When Rh thermal ALD on Rh(211) with Rh(CH2CHCH2)(CO)2 as the precursor and O2 as the co-reactant (doses: 10 Pa for 2 s then 100 Pa for 10 s, with 5 s purges) is calculated with a mean-field microkinetic model on rev-vdW-DF2 (worse than guessing on published processes) (remark: this model missed its lab check; every site acts as a step edge in the model; the precursor already loosens a ligand as it lands; the model has no sink for the precursor's carbon, so any that stays limits growth; saturation is unsure, as dense layers rebuild the surface; self-limited growth, with solid RhO2 favoured), the net Rh growth per cycle (200 °C) is 4.9 atoms/nm².

We ran r2SCAN ΔSCF on HSE06 geometries on a Ga atom (bonded to 4 As at 2.46 Å; 6.4 Å into the Al0.25Ga0.75As from the interface) in a stack of pseudomorphic Al0.25Ga0.75As on GaAs(001) (remark: atoms' shifts narrowly missed their lab check; one small model of the interface; the alloy is an ordered stand-in; includes this model's interface dipole) and found that its core-level Ga 2p binding-energy shift (relative to the mean line inside the GaAs) is 0.04 eV.